Calculated properties

[r2SCAN ΔSCF on r2SCAN+rVV10 geometries] clean (001) face of HfO2 in the monoclinic phase, surface Hf atom (bonded to 5 O and H, and to 2 C of the adsorbate; 0.8 Å below the adsorbate-free surface's top heavy atom) beside intact adsorbed ZnEt2, at a coverage of 0.95/nm² (remark: its lab check passed, but had no case like this; the surface is metastable, as it has a lower form; its calibration, in a metal, may not carry over; less sure for a transition metal in a compound): Hf 4f7/2 BE (vs. E_vac of the adsorbate-free surface, one-point calibration to experiment) = 22.22 eV